DFT results

CsK2F3 (space group P-3m1) / CAM-B3LYP / calculated band gap: 10.86 eV
La2FeIr4Ge3 (space group P-4m2, tetragonal) / PET-OMat-S (machine-learned potential) (remark: not the ground state) / E_f: -0.69 eV/atom
Zr5Se8Te2 (space group P3m1), -3% biaxial strain in the (0001) plane, other dimensions held / HSE06 / average DOS within approximately ±0.4 eV of the Fermi level: 0.160 states/eV per atom
Sc2PdAg (space group Fm-3m, cubic) / PET-OMat-S (machine-learned potential) / mean atomic volume: 19.2 Å3/atom
BaCdS2O8 (space group R-3, rhombohedral) / PBEsol / E_f: -1.92 eV/atom
yttrium oxyiodide (space group R-3m, rhombohedral), +1.2% biaxial strain in the (0001) plane / r2SCAN+D3(BJ) / unit-cell parameter a: 3.950 Å / lattice constant c: 31.81 Å / density: 5.372 g/cm3 / ⟨dNN⟩: 2.531 Å / distance from iodine to the closest atom in its first coordination shell: 3.135 Å / maximum distance from I to its first-shell neighbors: 3.135 Å
β-Mn2V2O7 (space group C2/m), -2.4% biaxial strain in the (001) plane / PBEsol+DMFT / max. long-lived d moment (PM state): 4.802 μ_B / largest instantaneous d-electron local moment: 4.823 μ_B
Nb5Mo4Co (space group P4/mmm, tetragonal) / LDA / average DOS within approximately ±0.2 eV of the Fermi level: 0.796 states/eV per atom